DFT results

formula; symmetry; system; functional; remark; result
an O vacancy near the interface of amorphous Al2O3 on β-Ga2O3(-201); -; 3.1 Å into the amorphous Al2O3 from interface 1, at a site bonded to 3 Al; r²SCAN; "one site in one model; shallow levels aren't counted; a lower structure may be missing"; stable charge across the gap of β-Ga2O3 2 e
hexagonal La2O3; P-3m1; Al on La's site next to a vacancy of O, charge -2, spin 1, on the O site with 4 La at a mean 2.39 Å, about C1 symmetry, nucleus: La with 7 O at 2.32 to 2.78 Å, 3.84 Å from the atom with the most spin; DD-PBE0 on HSE06 geometries; "the ground state is unsure; probably depends on the cell's size"; ∫(ρ↑ − ρ↓) dV over the atom's Voronoi cell 0.010 electrons